Calculated properties

- AuAg2Sb2 (Aea2, #41): PBEsol calculated density 9.895 g/cc, average nearest-neighbor distance ⟨dNN⟩ 2.758 Å, lattice parameter a 7.127 Å, lattice constant b 7.048 Å, length of lattice vector c 8.770 Å, avg. NN distance at the Sb site (10 neighbors) 3.112 Å
- HfSSe (P21/m, #11), +1.6% [001] uniaxial strain: PBE+D3(BJ) maximum first-shell Hf–neighbour separation r_max 2.674 Å, avg. transverse strain εT -0.285 %
- Ba2ZrTiSe6 (P-3m1, #164): PBE (remark: doubtful: it includes the strain energy of another functional's geometry) ΔEf -1.54 eV atom⁻¹
- RuIrGeSi (P4mm): SevenNet-l3i5 (machine-learned potential) ΔEf -0.35 eV atom⁻¹